rVV10 run on ordered ThSe₀.₅S₂.₅ (Pm), isolated sheet, 2 layers finished: electron effective mass m* = 0.35 m_0
DFT-PBE run on ordered Sn₀.₅Ge₀.₅O₂ (Pmn2₁) finished: cell parameter a = 3.082 angstrom, cell length b = 9.329 angstrom, cell length c = 4.632 angstrom
SCAN run on LiInAsCl (R3m), (112̄0) surface plane, 8.4 Å film finished: electron affinity (EA) = 3.51 eV
DFT-PBE run on ordered Sr₀.₅Ca₀.₅SnO₃ (Fm3̄m) finished: elastic-constant Debye temperature TD = 542.3 K
WC run on Cu3Au-type PdCu₃, Zn replacing Pd, 1 in 8 (remark: doubtful: it includes the strain energy of another functional's geometry) finished: substitution energy = -0.17 eV
vdW-DF-cx run on Ni-Cu compound NiCu₂ (Fm3̄m) (remark: doubtful: it includes the strain energy of another functional's geometry) finished: formation enthalpy = 0.50 eV per atom
DFT-r2SCAN run on TiNbN₂ (titanium niobium nitride) (I4₁/amd), (001) surface plane, 4.3 Å film finished: surface energy γ = 1.41 J/m^2
PBE+D3(BJ) run on ordered In₀.₇₅Ga₀.₂₅Te₀.₅Se₀.₅ (P3m1) finished: cell parameter a = 4.104 angstrom, cell length c = 16.89 angstrom
DFT-PBE run on TiWO₅ (titanium tungsten oxide) (Pmc2₁), neutral O monovacancy (site 5 of 5), 28-atom cell, from the pure elements (remark: doubtful) finished: formation energy E_f = 4.36 eV
PBE+D3(BJ) run on 2H-WSSe finished: V/N = 18.6 Å³ per atom
DFT-PBEsol run on Ta-Pb compound Ta₃Pb (Pm3̄n), Nb replacing Ta, 16.7% Nb (remark: doubtful) finished: mean density of states in a window of roughly ±0.4 eV centred on EF = 0.909 states/eV per atom
DFT-PBE run on Y-Ir compound Y₅Ir₃ (P4/ncc) finished: mean density of states in a window of roughly ±0.4 eV centred on EF = 0.678 states/eV per atom